DFT results

a-Ga-Zn-O (cation ratio Ga:Zn = 1:1), O atom (bonded to 3 Ga and 1 Zn; 3.32 Å from the defect) at interstitial H (charge +1; as a hydroxyl; nearest metals Ga at 2.4 Å, Zn at 2.6 Å, Ga at 2.7 Å, Zn at 2.9 Å and Ga at 3.1 Å) / r²SCAN (remark: such values missed their lab check; a learned potential made the glass) / quadrupole coupling C_Q of ¹⁷O: 3.81 MHz / field-gradient asymmetry η: 0.66
amorphous In-Ga-Zn-O (In:Ga:Zn = 1:2:1), O atom (bonded to 1 In, 1 Ga and 1 Zn; 2.66 Å from the defect) at an O vacancy holding one H (charge -1; as H on metal; the missing O was bonded to 1 In and 2 Ga; nearest metals Ga at 1.9 Å, In at 2.0 Å, Ga at 2.5 Å, Zn at 2.7 Å and In at 3.1 Å) / r²SCAN (remark: such values missed their lab check; a learned potential made the glass; metals trap two of the electrons, and in HSE06 such forms are almost never as stable as charge +1; includes a lasting rearrangement of the glass) / quadrupole coupling C_Q of ¹⁷O: 2.23 MHz / field-gradient asymmetry η: 0.81
amorphous Ga-Zn oxide (Ga:Zn = 1:2), O atom (neighbours Zn at 1.91 Å (which has 4 O), Zn at 1.96 Å (3 O), Zn at 2.00 Å (4 O), Zn at 2.14 Å (4 O); 2.91 Å from the defect) at an O vacancy (charge +2; the missing O was bonded to 3 Zn; nearest metals Zn at 1.8 Å, Zn at 1.9 Å, Ga at 3.0 Å, Ga at 3.1 Å and Ga at 3.2 Å) / HSE06 on r2SCAN geometries (remark: such values missed their lab check; a learned potential made the glass; includes a lasting rearrangement of the glass) / quadrupole coupling C_Q of ¹⁷O: -3.55 MHz / field-gradient asymmetry η: 0.67
a-In-Zn-O (cation ratio In:Zn = 1:1), O atom (bonded to 1 In and 2 Zn at 1.91 to 2.11 Å), defect-free, quenched sample 5 / r²SCAN (remark: such values missed their lab check; a learned potential made the glass) / quadrupole coupling C_Q of ¹⁷O: 4.41 MHz / field-gradient asymmetry η: 0.39
a-In-Ga-O (cation ratio In:Ga = 1:2), O atom (bonded to 2 In and 1 Ga; 2.70 Å from the defect) at interstitial H (charge -1; as a hydroxyl; nearest metals Ga at 2.4 Å, Ga at 2.5 Å, Ga at 2.7 Å, Ga at 2.8 Å and In at 3.2 Å) / r²SCAN (remark: such values missed their lab check; a learned potential made the glass; it may ionize in a larger cell; metals trap two of the electrons, and in HSE06 such forms are almost never as stable as charge +1) / quadrupole coupling C_Q of ¹⁷O: 4.57 MHz / field-gradient asymmetry η: 0.86
amorphous In-Ga-Zn-O (In:Ga:Zn = 1:1:4), O atom (bonded to 1 In and 3 Zn at 2.00 to 2.12 Å), defect-free, quenched sample 5 / HSE06 on r2SCAN geometries (remark: such values missed their lab check; a learned potential made the glass) / quadrupole coupling C_Q of ¹⁷O: 3.90 MHz
amorphous In-Ga-Zn-O (In:Ga:Zn = 2:1:3), O atom (bonded to 2 Ga and 1 Zn at 1.82 to 1.94 Å), defect-free, quenched sample 3 / r²SCAN (remark: such values missed their lab check; a learned potential made the glass) / quadrupole coupling C_Q of ¹⁷O: 5.16 MHz / field-gradient asymmetry η: 0.39
am-Ga2O3, O atom (bonded to 3 Ga; 2.45 Å from the defect) (the lower in coupling of 2 such) at interstitial H (charge -1; as a hydroxyl; nearest metals Ga at 2.5 Å, Ga at 2.6 Å, Ga at 3.1 Å, Ga at 3.1 Å and Ga at 3.2 Å) / LAK on r2SCAN geometries (remark: such values missed their lab check; a learned potential made the glass; metals trap two of the electrons; includes a lasting rearrangement of the glass) / quadrupole coupling C_Q of ¹⁷O: 5.83 MHz
amorphous InGaZnO4 (cooled at 3 K/ps), O atom (bonded to 1 In, 1 Ga and 1 Zn; 3.53 Å from the defect) at interstitial H (charge -1; as a hydroxyl; nearest metals Ga at 2.4 Å, Zn at 2.4 Å, In at 2.5 Å, In at 2.8 Å and Ga at 3.3 Å) / HSE06 on r2SCAN geometries (remark: such values missed their lab check; a learned potential made the glass; it may ionize in a larger cell; metals trap two of the electrons, and in HSE06 such forms are almost never as stable as charge +1; includes a lasting rearrangement of the glass) / quadrupole coupling C_Q of ¹⁷O: 3.68 MHz
amorphous In-Ga-Zn-O (In:Ga:Zn = 3:1:2), O atom (bonded to 2 In and 2 Zn; 3.75 Å from the defect) at an O vacancy with one H 4.4 Å away (charge -1; as H on metal; the missing O was bonded to 3 In; the metals nearest to the vacant site are In at 1.5 Å, In at 2.2 Å, Ga at 2.5 Å, In at 2.7 Å and In at 3.5 Å) / r²SCAN (remark: such values missed their lab check; a learned potential made the glass; it may ionize in a larger cell; metals trap two of the electrons, and in HSE06 such forms are almost never as stable as charge +1; includes a lasting rearrangement of the glass) / quadrupole coupling C_Q of ¹⁷O: -1.03 MHz / field-gradient asymmetry η: 0.80
a-In-Ga-O (cation ratio In:Ga = 1:5), O atom (bonded to 2 In and 1 Ga; to 1 In and 2 Ga without the defect; 3.45 Å from the defect) at an O vacancy (charge +2; the missing O was bonded to 3 Ga; nearest metals Ga at 1.8 Å, Ga at 1.9 Å, Ga at 3.3 Å, Ga at 3.5 Å and Ga at 3.6 Å) / r²SCAN (remark: such values missed their lab check; a learned potential made the glass; includes a lasting rearrangement of the glass) / quadrupole coupling C_Q of ¹⁷O: -3.49 MHz / field-gradient asymmetry η: 0.83
a-Ga-Zn-O (cation ratio Ga:Zn = 5:1), O atom (bonded to 3 Ga; 2.38 Å from the defect) at interstitial H (charge -1; as H on metal; nearest metals Ga at 1.7 Å, Ga at 1.9 Å, Ga at 2.7 Å, Ga at 3.3 Å and Ga at 3.4 Å) / LAK on r2SCAN geometries (remark: such values missed their lab check; a learned potential made the glass; usually not the lowest form at this charge) / quadrupole coupling C_Q of ¹⁷O: 5.27 MHz
amorphous In-Ga oxide (In:Ga = 2:1), O atom (bonded to 3 In and 1 Ga at 2.10 to 2.24 Å), defect-free, quenched sample 5 / r²SCAN (remark: such values missed their lab check; a learned potential made the glass) / quadrupole coupling C_Q of ¹⁷O: 2.66 MHz / field-gradient asymmetry η: 0.73
a-In-Zn-O (cation ratio In:Zn = 2:1), O atom (bonded to 3 In and 1 Zn; 2.90 Å from the defect) at interstitial H (charge -1; as H on metal; nearest metals In at 1.9 Å, In at 2.0 Å, In at 2.2 Å, In at 3.0 Å and Zn at 3.3 Å) / HSE06 on r2SCAN geometries (remark: such values missed their lab check; a learned potential made the glass; usually not the lowest form at this charge; includes a lasting rearrangement of the glass) / quadrupole coupling C_Q of ¹⁷O: 0.84 MHz
amorphous In-Ga-Zn-O (In:Ga:Zn = 1:4:1), O atom (bonded to 3 Ga and 1 Zn at 1.85 to 2.17 Å), defect-free, quenched sample 7 / HSE06 on r2SCAN geometries (remark: such values missed their lab check; a learned potential made the glass) / quadrupole coupling C_Q of ¹⁷O: -2.55 MHz
amorphous In-Ga-Zn-O (In:Ga:Zn = 1:1:2), O atom (bonded to 2 In and 1 Zn; to 2 In and 2 Zn without the defect; 2.91 Å from the defect) at an O vacancy holding one H (charge -1; as H on metal; the missing O was bonded to 1 In, 1 Ga and 2 Zn; nearest metals In at 1.6 Å, Ga at 1.6 Å, Zn at 2.5 Å, Ga at 2.9 Å and Zn at 2.9 Å) / HSE06 on r2SCAN geometries (remark: such values missed their lab check; a learned potential made the glass; metals trap two of the electrons, and in HSE06 such forms are almost never as stable as charge +1) / quadrupole coupling C_Q of ¹⁷O: -5.05 MHz
am-In2O3, O atom (bonded to 3 In; 3.06 Å from the defect) at an O vacancy (charge +2; the missing O was bonded to 3 In; nearest metals In at 2.3 Å, In at 2.3 Å, In at 2.6 Å, In at 3.0 Å and In at 3.5 Å) / r²SCAN (remark: such values missed their lab check; a learned potential made the glass; includes a lasting rearrangement of the glass) / quadrupole coupling C_Q of ¹⁷O: 3.21 MHz / field-gradient asymmetry η: 0.45
amorphous In-Ga-Zn-O (In:Ga:Zn = 4:1:1), O atom (bonded to 3 In at 2.12 to 2.21 Å), defect-free, quenched sample 6 / r²SCAN (remark: such values missed their lab check; a learned potential made the glass) / quadrupole coupling C_Q of ¹⁷O: 2.14 MHz / field-gradient asymmetry η: 0.43
amorphous In-Ga-Zn-O (In:Ga:Zn = 2:1:2), O atom (bonded to 3 In and 1 Zn; to 2 In and 2 Zn without the defect; 1.90 Å from the defect) at an O vacancy (charge +2; the missing O was bonded to 2 In and 1 Zn; nearest metals In at 1.7 Å, In at 2.4 Å, Zn at 2.8 Å, Ga at 3.1 Å and Zn at 3.5 Å) / r²SCAN (remark: such values missed their lab check; a learned potential made the glass; the sign means little, as η is near 1) / quadrupole coupling C_Q of ¹⁷O: -3.84 MHz / field-gradient asymmetry η: 0.90
a-In-Zn-O (cation ratio In:Zn = 1:2), O atom (bonded to 2 In and 2 Zn; 2.96 Å from the defect) at an O vacancy holding two H (charge +2; as one H on metal and a hydroxyl; the missing O was bonded to 2 In and 2 Zn; nearest metals In at 2.1 Å, Zn at 2.1 Å, Zn at 2.4 Å, In at 2.8 Å and Zn at 3.0 Å) / r²SCAN (remark: such values missed their lab check; a learned potential made the glass) / quadrupole coupling C_Q of ¹⁷O: 0.75 MHz / field-gradient asymmetry η: 0.85
amorphous In-Ga-Zn-O (In:Ga:Zn = 2:3:1), O atom (bonded to 2 In and 1 Ga; 3.48 Å from the defect) at an O vacancy (charge 0; the missing O was bonded to 2 In and 1 Ga; nearest metals Ga at 1.5 Å, In at 1.7 Å, In at 2.5 Å, Ga at 2.8 Å and Zn at 3.1 Å) / LAK on r2SCAN geometries (remark: such values missed their lab check; a learned potential made the glass) / quadrupole coupling C_Q of ¹⁷O: 3.58 MHz
amorphous In-Zn oxide (In:Zn = 5:1), O atom (bonded to 2 In and 2 Zn; 3.02 Å from the defect) at interstitial H (charge -1; as H on metal; nearest metals In at 1.8 Å, Zn at 1.9 Å, In at 2.8 Å, Zn at 2.9 Å and In at 2.9 Å) / r²SCAN (remark: such values missed their lab check; a learned potential made the glass; usually not the lowest form at this charge) / quadrupole coupling C_Q of ¹⁷O: -2.46 MHz / field-gradient asymmetry η: 0.65
a-In-Zn-O (cation ratio In:Zn = 1:5), O atom (bonded to 4 Zn at 1.91 to 2.03 Å), defect-free, quenched sample 6 / r²SCAN (remark: such values missed their lab check; a learned potential made the glass) / quadrupole coupling C_Q of ¹⁷O: 2.19 MHz / field-gradient asymmetry η: 0.65
a-Ga-Zn-O (cation ratio Ga:Zn = 1:5), O atom (bonded to 4 Zn; 2.77 Å from the defect) at an O vacancy (charge 0; the missing O was bonded to 4 Zn; nearest metals Zn at 1.6 Å, Zn at 1.7 Å, Zn at 1.9 Å, Zn at 2.4 Å and Zn at 3.1 Å) / r²SCAN (remark: such values missed their lab check; a learned potential made the glass) / quadrupole coupling C_Q of ¹⁷O: -2.69 MHz / field-gradient asymmetry η: 0.61